{"compound": "amorphous InGaZnO4", "system": "O atom (bonded to 1 In, 1 Ga and 2 Zn; 3.99 Å from the defect) at interstitial H (charge -1; as a hydroxyl; nearest metals In at 2.5 Å, Ga at 2.6 Å, Ga at 2.7 Å, In at 2.8 Å and Ga at 2.9 Å)", "method": "DFT-r2SCAN", "remark": "such values missed their lab check; a learned potential made the glass; metals trap two of the electrons, and in HSE06 such forms are almost never as stable as charge +1", "quadrupole coupling C_Q of ¹⁷O [MHz]": -2.64, "field-gradient asymmetry η": 0.56}
{"compound": "HCOO* → CO2* + H* on W(110)", "method": "r2SCAN+rVV10//rev-vdW-DF2", "remark": "the same calculation in rev-vdW-DF2 missed its lab check", "activation barrier from the adsorbed reactant [eV]": 0.68}